copper (Cu) (space group Fm-3m), Ga solute atom at the (111) surface, fcc-site adsorption of Ga on the 12.4 Å wide terraces of unreconstructed (557), A steps ({100} microfacets), 1 adatom per 7.6 Å of step; GGA-PBEsol (remark: not checked against measurements; on a coarse k-mesh); relative energy ΔE with respect to the preferred terrace adatom site: 0.03 eV